With DD-RSH-CAM, we obtain for substitutional Ni on the Ge site in alpha-germanium telluride (remark: this method missed its lab check) an only stable charge of 0.00 e.